Calculated properties

bare Nb(110), ordered monolayer of the carboxylic acid C9H18O2 (R-COOH → RCOO* + ½ H2, R = octyl), 5.21 molecules per nm², 2 per cell | BEEF-vdW on rev-vdW-DF2 geometries (remark: this kind of calculation missed its lab check; such changes were mostly too negative; a carboxylate has bent over, and binds through its carbon too) | WF shift vs. uncoated substrate -1.01 eV
c-diindium trioxide, W–O complex (W_In–Oᵢ), C1-symmetric defect with net charge +3 | HSE06 at r2SCAN's lattice | O–O bond length at the defect 1.429 Å
In-Ga-Zn oxide (amorphous, 5:1:3 metal atomic ratio), O atom (bonded to 3 In and 1 Zn; to 4 In without the defect; 2.41 Å from the defect) at an O vacancy (charge +2; the missing O was bonded to 3 In and 1 Zn; nearest metals Zn at 2.2 Å, In at 2.4 Å, In at 2.5 Å, In at 2.6 Å and In at 3.0 Å) | DFT-r2SCAN (remark: not checked against measurements; a learned potential made the glass; without the cell's charged background, about 0.2 eV higher per unit of positive charge; with the core hole its sign may differ) | O 1s BE shift (initial state only) vs. mean O BE of the defect-free film 0.20 eV | O 1s BE shift (initial state only, same atom, defective minus pristine) 0.18 eV
reaction AlH3(N(CH3)3)* → AlH3* + N(CH3)3* on Al-terminated Al3Ta(110) precovered with 7.2 Br per nm², simulation cell of 1.4 nm² in the surface plane | r2SCAN+rVV10//rev-vdW-DF2 (remark: the same calculation in rev-vdW-DF2 missed its lab check on clean surfaces' barriers; the layer has a lower arrangement that the search missed; the surface itself rearranges; may include a further rebuilding of the surface; the saddle is mainly another motion than the bond's breaking; it binds differently on the clean surface) | TS energy shift, covered minus clean surface, gas-referenced 0.62 eV
zinc-blende InP [F-43m], Au on In's site, charge +1, spin 3/2, about Td symmetry, nucleus: In with 4 P at 2.55 to 2.59 Å, 4.14 Å from the atom with the most spin, mean of 12 alike | DD-PBE0 on HSE06 geometries (remark: the ground state is unsure) | net unpaired spin inside the atomic Voronoi polyhedron 0.014 electrons
polar o-phase (Pca21) HfO₂ (101) film with 8 layers of metal ions and vacuum on both sides, polar c axis, OH⁻ groups added to the positive face and H⁺ ions to the negative face, 1 of each per 36 Å² surface cell | LDA on r2SCAN+rVV10 geometries (remark: not checked against measurements; the bare film is only metastable) | E(products) − E(reactants) per pair of charges put on the faces when the bare slab takes up H₂O -3.613 eV
amorphous Al₂O₃ on cubic bixbyite In₂O₃(001), added Cl atom (bonded to 2 Al at 2.19 to 2.43 Å with an angle of 116°; 2.1 Å into the amorphous Al2O3 from the interface) at an O vacancy with added Cl (charge +1; 2.1 Å into the amorphous Al2O3 from the interface) in a stack | DFT-HSE06 (remark: one small model of the interface; includes a wider rearrangement of the stack) | q_IAO(Cl) in the ground state -0.14 e
alpha-quartz SiO2 [P3221], B on Si's site next to interstitial Li, charge +1, spin 1/2, about C1 symmetry, nucleus: B with 3 O at 1.35 to 1.41 Å, part of the defect, 2.49 Å from the atom with the most spin | DFT-HSE06 | ¹¹B nuclear quadrupole coupling eQV_zz/h 3.53 MHz | asymmetry parameter η 0.23 | net unpaired spin inside the atomic Voronoi polyhedron -0.002 electrons | PAW-sphere p spin population of the atom -0.001 electrons
wurtzite AlN [P63mc], Ca on Al's site next to Ca on Al's site, charge 0, spin 1, about C1 symmetry, nucleus: Al with 4 N at 1.84 to 1.89 Å, 1.84 Å from the atom with the most spin, mean of 2 alike | PBEsol on HSE06 geometries (remark: the isotropic part lacks core polarization) | ²⁷Al Fermi contact coupling A_iso -10.7 MHz | ²⁷Al anisotropic hyperfine constant b (A∥ = a + 2b) 0.38 MHz
MoC (molybdenum monocarbide) [P6̄m2], Ge diffusion via vacancies, on the Mo sublattice, in a pair with one Mo vacancy | PBEsol on r2SCAN geometries (remark: the same calculation in r2SCAN missed its lab check) | diffusion activation energy at constant vacancy concentration 2.38 eV
anatase titanium(IV) oxide [I4₁/amd], N–Y complex (N_O–Y_Ti), charge +1, spin 1/2, about Cs symmetry, nucleus: Ti with 5 O at 1.84 to 2.12 Å and 1 N at 1.98 Å, 1.98 Å from the atom with the most spin | r2SCAN on HSE06 geometries (remark: in a test radical the isotropic part was over 25% off the all-electron value) | ⁴⁷Ti isotropic hyperfine coupling constant 5.58 MHz | axial component of the ⁴⁷Ti hyperfine tensor, (A∥ − a_iso)/2 0.21 MHz
anatase TiO2 with 2 In for Ti and 1 Mo for Ti in 16 formula units, lowest arrangement found, stress-free, space group C2 | r2SCAN+rVV10 (remark: not checked against measurements) | average bond length at the Ti sites 1.948 Å | shortest Ti bond length 1.870 Å | effective coordination number (ECoN) of Ti 5.9 | largest titanium shift from the ideal position 0.15 Å | average bond length at the In sites 2.107 Å | shortest In bond length 2.058 Å
amorphous SiO₂/amorphous InGaZnO₄ heterostructure, Ga vacancy with added 2 H (charge +1; 2.1 Å into the amorphous InGaZnO4 from the interface; nearest its centre are H at 1.0 Å, H at 1.2 Å and O at 1.7 Å) in a stack | PBEsol on HSE06 geometries (remark: atoms' shifts narrowly missed their lab check; one small model of the interface; includes a wider rearrangement of the stack; an unsure alignment; atoms move off their sites) | initial-state contribution to the defect-induced O 1s binding-energy shift of an atom 3.6 Å from the defect's center 0.32 eV | initial-state contribution to the defect-induced Zn 2p binding-energy shift of an atom 3.6 Å from the defect's center 0.35 eV | initial-state contribution to the defect-induced Ga 2p binding-energy shift of an atom 3.6 Å from the defect's center 0.09 eV | defect-induced initial-state In 3d binding-energy shift for one atom 3.7 Å from the defect center (lower-valued of 2 site types at that distance) 0.03 eV | initial-state ΔBE(In 3d) due to the defect (single atom, higher ΔBE of 2 site types 3.7 Å from defect center) 0.59 eV | initial-state contribution to the defect-induced O 1s binding-energy shift of an atom 3.8 Å from the defect's center -0.33 eV
clean (001) face of TiSi₂ in the C54 structure, surface Ti atom (bonded to 8 Si, and to C of the adsorbate; level with the adsorbate-free surface's top heavy atom) beside reacted SiMe3F (split into C3H9Si (on Si and Ti) and F (on Ti)), coverage 0.64 × 10¹⁴ cm⁻² | r2SCAN ΔSCF on r2SCAN+rVV10 geometries (remark: its lab check passed, but had no case like this; the thin slab distorts; the surface is metastable, as it has a lower form; its calibration, in a metal, may not carry over; other products may be lower) | Ti 2p3/2 BE (vs. EF, one-point calibration to experiment) 453.91 eV
calcium-doped Hf₀.₂₅Zr₀.₇₅O₂ in the polar Pca2_1 phase, Ca on 6.25% of cation sites with compensating V_O on 3.12% of O sites, at zero stress, one Zr₂₃Hf₇Ca₂O₆₂ SQS realization, spatially uniform switching, roles of polar and spacer layers exchanged | DFT-r2SCAN (remark: not checked against measurements) | ferroelectric switching barrier 46.5 meV per formula unit | energy difference between the reversed and initial states at fixed dopant positions 39.6 meV per formula unit | c-axis spontaneous polarization, half the polarization change on switching 42.0 μC cm⁻²
amorphous In-Zn mixed oxide with a molar In-to-Zn ratio of 2:1, Zn atom (neighbours O at 1.97, 2.00 and 2.03 Å; H at 1.64 Å; nearest metal Zn at 2.97 Å; 1.64 Å from the defect) at interstitial H (charge -1; as H on metal; nearest metals Zn at 1.6 Å, Zn at 1.8 Å, Zn at 2.9 Å, In at 2.9 Å and In at 3.1 Å) | HSE06 ΔSCF on r2SCAN geometries (remark: not checked against measurements; a learned potential made the glass; usually not the lowest form at this charge; without the cell's charged background, about 0.2 eV higher per unit of positive charge) | XPS chemical shift ΔEb of the Zn 2p level relative to its mean in the defect-free film 0.36 eV